Calculated properties

Compound  Symmetry  Theory  Result
Ba3O2Br  P21/m  r2SCAN+rVV10  Ba 5p electron count per atom (filled states) 5.8; Ba 5p-band center vs. EF (occupied states) -13.96 eV; O 2p electron count per atom (filled states) 5.3; O 2p-band center vs. EF (occupied states) -3.71 eV; Br 4p electron count per atom (filled states) 5.7; Br 4p-band center vs. EF (occupied states) -5.69 eV
Ho5Bi3  Pnma  r2SCAN+rVV10  Ho 5d electron count per atom (filled states) 2.2; Ho 5d-band center vs. EF (occupied states) -1.92 eV; Bi 6s electron count per atom (filled states) 1.6; Bi 6s-band center vs. EF (occupied states) -11.52 eV; Bi 6p electron count per atom (filled states) 3.7; Bi 6p-band center vs. EF (occupied states) -3.14 eV
monoclinic K3NiPd2O6  No. 12  r2SCAN+U  K 3p electron count per atom (filled states) 5.9; potassium 3p band centre (filled states only, valence band top at zero) -14.39 eV; Ni 3d electron count per atom (filled states) 8.2; nickel 3d band centre (filled states only, valence band top at zero) -3.97 eV; Pd 4d electron count per atom (filled states) 8.1; palladium 4d band centre (filled states only, valence band top at zero) -4.32 eV
triclinic C16H15NO  No. 1  r2SCAN+rVV10  C 2p electron count per atom (filled states) 2.8; carbon 2p band centre (filled states only, valence band top at zero) -4.67 eV; H 1s electron count per atom (filled states) 0.7; hydrogen 1s band centre (filled states only, valence band top at zero) -5.40 eV; O 2p electron count per atom (filled states) 4.7; oxygen 2p band centre (filled states only, valence band top at zero) -2.99 eV
tetragonal SnSbO4  No. 109  r2SCAN  Sb 5p electron count per atom (filled states) 1.2; Sb 5p-band center vs. EF (occupied states) -7.39 eV; O 2p electron count per atom (filled states) 5.0; O 2p-band center vs. EF (occupied states) -5.71 eV
cubic Ba2Au6ZnSi  No. 225  r2SCAN  Ba 5p electron count per atom (filled states) 6.0; Ba 5p-band center vs. EF (occupied states) -14.04 eV; Au 5d electron count per atom (filled states) 9.8; Au 5d-band center vs. EF (occupied states) -4.47 eV; Zn 3d electron count per atom (filled states) 9.9; Zn 3d-band center vs. EF (occupied states) -7.65 eV
trigonal Rb3PbZn2F9  No. 164  r2SCAN  Rb 4p electron count per atom (filled states) 6.0; rubidium 4p band centre (filled states only, valence band top at zero) -9.05 eV; Pb 6s electron count per atom (filled states) 1.8; lead 6s band centre (filled states only, valence band top at zero) -4.92 eV; Pb 6p electron count per atom (filled states) 0.7; lead 6p band centre (filled states only, valence band top at zero) -4.19 eV
tetragonal Hg2Cd  No. 139  r2SCAN  Hg 5d electron count per atom (filled states) 10; Hg 5d-band center vs. EF (occupied states) -7.46 eV; Cd 4d electron count per atom (filled states) 10; Cd 4d-band center vs. EF (occupied states) -9.41 eV
rhombohedral La3Pd7Au2  No. 166  r2SCAN  La 5d electron count per atom (filled states) 2.0; La 5d-band center vs. EF (occupied states) -2.92 eV; La 4f electron count per atom (filled states) 0.2; La 4f-band center vs. EF (occupied states) -2.46 eV; Pd 4d electron count per atom (filled states) 9.3; Pd 4d-band center vs. EF (occupied states) -2.97 eV
monoclinic Na2CeAcSe4  No. 10  r2SCAN+rVV10  Ce 5d electron count per atom (filled states) 1.7; Ce 4f electron count per atom (filled states) 1.2; cerium 4f band centre (filled states only, valence band top at zero) -0.22 eV; Ac 6d electron count per atom (filled states) 1.8; Ac 5f electron count per atom (filled states) 0.4; actinium 5f band centre (filled states only, valence band top at zero) -2.32 eV
NaLiH2  R-3m  r2SCAN  H 1s electron count per atom (filled states) 1.6; hydrogen 1s band centre (filled states only, valence band top at zero) -1.17 eV
orthorhombic Cs3AuBr  No. 40  r2SCAN+rVV10  Cs 5p electron count per atom (filled states) 6.0; Cs 5p-band center vs. EF (occupied states) -10.85 eV; Au 5d electron count per atom (filled states) 10; Au 5d-band center vs. EF (occupied states) -4.34 eV; Br 4p electron count per atom (filled states) 5.8; Br 4p-band center vs. EF (occupied states) -4.79 eV
monoclinic Mg2TaNb3N6  No. 12  r2SCAN  Ta 5d electron count per atom (filled states) 3.0; Ta 5d-band center vs. EF (occupied states) -5.37 eV; Nb 4d electron count per atom (filled states) 3.5; Nb 4d-band center vs. EF (occupied states) -4.19 eV; N 2p electron count per atom (filled states) 4.3; N 2p-band center vs. EF (occupied states) -5.34 eV
trigonal MgIn4S7  No. 164  r2SCAN+rVV10  In 5s electron count per atom (filled states) 0.9; indium 5s band centre (filled states only, valence band top at zero) -5.71 eV; In 5p electron count per atom (filled states) 1.5; S 3p electron count per atom (filled states) 4.7; sulfur 3p band centre (filled states only, valence band top at zero) -2.05 eV
orthorhombic Sr5Ca2Zn2  No. 64  r2SCAN  Zn 3d electron count per atom (filled states) 10; Zn 3d-band center vs. EF (occupied states) -7.33 eV
orthorhombic Mg6Pd5In  No. 71  r2SCAN  Pd 4d electron count per atom (filled states) 9.6; Pd 4d-band center vs. EF (occupied states) -3.12 eV; In 5s electron count per atom (filled states) 1.5; In 5s-band center vs. EF (occupied states) -5.94 eV; In 5p electron count per atom (filled states) 3.2; In 5p-band center vs. EF (occupied states) -2.94 eV
orthorhombic FrNiGaF6  No. 74  r2SCAN+U  Ni 3d electron count per atom (filled states) 8.1; nickel 3d band centre (filled states only, valence band top at zero) -1.64 eV; Ga 4s electron count per atom (filled states) 0.4; gallium 4s band centre (filled states only, valence band top at zero) -6.96 eV; Ga 4p electron count per atom (filled states) 0.6; gallium 4p band centre (filled states only, valence band top at zero) -4.91 eV
K2ZrSi3O9·H2O  P212121  r2SCAN  K 3p electron count per atom (filled states) 6.0; potassium 3p band centre (filled states only, valence band top at zero) -11.05 eV; Zr 4d electron count per atom (filled states) 1.7; zirconium 4d band centre (filled states only, valence band top at zero) -2.85 eV; H 1s electron count per atom (filled states) 0.4; hydrogen 1s band centre (filled states only, valence band top at zero) -5.95 eV
RbLi6IrO6  R-3m  r2SCAN  Rb 4p electron count per atom (filled states) 5.9; rubidium 4p band centre (filled states only, valence band top at zero) -11.28 eV; Ir 5d electron count per atom (filled states) 6.4; iridium 5d band centre (filled states only, valence band top at zero) -4.43 eV; O 2p electron count per atom (filled states) 5.2; oxygen 2p band centre (filled states only, valence band top at zero) -3.32 eV
Pd3Cu2Ag3  Immm  r2SCAN  Pd 4d electron count per atom (filled states) 9.5; Pd 4d-band center vs. EF (occupied states) -2.18 eV; Cu 3d electron count per atom (filled states) 9.8; Cu 3d-band center vs. EF (occupied states) -2.19 eV; Ag 4d electron count per atom (filled states) 9.8; Ag 4d-band center vs. EF (occupied states) -4.50 eV
K2Co3AcF12  R-3  r2SCAN+U  K 3p electron count per atom (filled states) 6.0; K 3p-band center vs. EF (occupied states) -11.85 eV; Co 3d electron count per atom (filled states) 6.9; Co 3d-band center vs. EF (occupied states) -3.59 eV; Ac 6d electron count per atom (filled states) 0.8; Ac 6d-band center vs. EF (occupied states) -4.39 eV
cubic YRhTe  No. 216  r2SCAN  Y 4d electron count per atom (filled states) 2.1; yttrium 4d band centre (filled states only, valence band top at zero) -2.78 eV; Rh 4d electron count per atom (filled states) 8.5; rhodium 4d band centre (filled states only, valence band top at zero) -2.32 eV; Te 5s electron count per atom (filled states) 1.6; tellurium 5s band centre (filled states only, valence band top at zero) -12.52 eV
triclinic C22H28Br2N4O2PdS2  No. 2  r2SCAN+rVV10  C 2p electron count per atom (filled states) 2.8; carbon 2p band centre (filled states only, valence band top at zero) -4.91 eV; O 2p electron count per atom (filled states) 4.6; oxygen 2p band centre (filled states only, valence band top at zero) -3.66 eV; S 3p electron count per atom (filled states) 4.2; sulfur 3p band centre (filled states only, valence band top at zero) -2.26 eV
cubic TaFeCoGa  No. 216  r2SCAN  Ga 4s electron count per atom (filled states) 1.1; Ga 4s-band center vs. EF (occupied states) -8.05 eV; Ga 4p electron count per atom (filled states) 2.7; Ga 4p-band center vs. EF (occupied states) -3.97 eV
tetragonal ScPd5Al2  No. 139  r2SCAN  Sc 3d electron count per atom (filled states) 1.7; Sc 3d-band center vs. EF (occupied states) -2.60 eV; Pd 4d electron count per atom (filled states) 9.3; Pd 4d-band center vs. EF (occupied states) -3.51 eV; Al 3p electron count per atom (filled states) 2.2; Al 3p-band center vs. EF (occupied states) -4.27 eV
HoCu2Ge2  I4/mmm  r2SCAN  Ge 4p electron count per atom (filled states) 3.3; Ge 4p-band center vs. EF (occupied states) -3.70 eV
orthorhombic Na2AuSb  No. 63  r2SCAN+rVV10  Au 5d electron count per atom (filled states) 9.8; gold 5d band centre (filled states only, valence band top at zero) -4.06 eV; Sb 5s electron count per atom (filled states) 1.7; antimony 5s band centre (filled states only, valence band top at zero) -8.83 eV; Sb 5p electron count per atom (filled states) 4.3; antimony 5p band centre (filled states only, valence band top at zero) -1.85 eV
orthorhombic CaCu6In6  No. 71  r2SCAN  Cu 3d electron count per atom (filled states) 9.7; Cu 3d-band center vs. EF (occupied states) -3.25 eV; In 5s electron count per atom (filled states) 1.2; In 5s-band center vs. EF (occupied states) -5.72 eV; In 5p electron count per atom (filled states) 2.4; In 5p-band center vs. EF (occupied states) -3.42 eV
monoclinic NiCu4Al5  No. 12  r2SCAN  Ni 3d electron count per atom (filled states) 9.0; Ni 3d-band center vs. EF (occupied states) -2.28 eV; Cu 3d electron count per atom (filled states) 9.7; Cu 3d-band center vs. EF (occupied states) -4.10 eV; Al 3p electron count per atom (filled states) 2.4; Al 3p-band center vs. EF (occupied states) -4.07 eV
Ag2CuIn  I-4m2  r2SCAN  In 5p electron count per atom (filled states) 2.7; In 5p-band center vs. EF (occupied states) -3.40 eV
tetragonal Pd5AlSn  No. 123  r2SCAN  Pd 4d electron count per atom (filled states) 9.4; Pd 4d-band center vs. EF (occupied states) -2.77 eV; Al 3p electron count per atom (filled states) 2.0; Al 3p-band center vs. EF (occupied states) -3.12 eV; Sn 5s electron count per atom (filled states) 1.4; Sn 5s-band center vs. EF (occupied states) -7.74 eV
monoclinic La5RuIr2  No. 8  r2SCAN  Ir 5d electron count per atom (filled states) 8.0; Ir 5d-band center vs. EF (occupied states) -2.58 eV